compound  symmetry  functional  result
anti-K2NiF4-type Bi2Ca4O  -  PBE0@PBE  calculated E_g^dir 2.592 eV
cobalt boride Co4B3  C2/c, No. 15  revTPSS  mean density of states in a window of roughly ±0.4 eV centred on E_F 0.945 states/eV per atom; spin polarization around the Fermi energy -29.13 %; maximum spin magnetic moment on a single atom 0.380 Bohr magnetons